Calculations on Ru(10-11) with F at the transition state for inward diffusion (1.5 F atoms/nm², between its most stable site up to 2.15 Å deep and that 2.15 to 4.3 Å deep) with rev-vdW-DF2 (remark: the saddle leads to a state with a displaced host atom) yield a lower transverse-mode frequency of fluorine in the rigid-lattice approximation of 396 cm-1 and a F vibrational frequency (higher of two transverse modes, frozen lattice) of 429 cm-1. Calculations on the transition-state structure for F diffusing into IrAl(110) (Al/Ir termination) (the most weakly bound atom of an adsorbed layer of 5.9 F atoms/nm² (3 per cell), with the others left on the surface, between its most stable site on the surface and that up to 2.15 Å deep) with rev-vdW-DF2 (remark: a whole plane shifted sideways, so it may depend on the slab's size; the saddle leads to a state with another adatom moved) yield a lower transverse-mode frequency of fluorine in the rigid-lattice approximation of 361 cm-1 and a F vibrational frequency (higher of two transverse modes, frozen lattice) of 405 cm-1.